First-principles data

* wittichenite (Cu3BiS3), on the r2SCAN structure: r²SCAN0 computed bandgap energy 2.54 eV [expt.: optical gap 1.2 eV (direct forbidden Tauc fit, optical absorption)]
* Pb2O3 (P21/c), on the r2SCAN structure: CAM-B3LYP computed bandgap energy 4.64 eV
* monoclinic V2CaO6 (C2/m, No. 12): rev-vdW-DF2 computed bandgap energy 2.75 eV
* tetragonal CsAuI3 perovskite (I4/mmm), on the r2SCAN+rVV10 structure: HSE06 with spin-orbit coupling computed bandgap energy 0.73 eV [expt.: band gap 1.31 eV]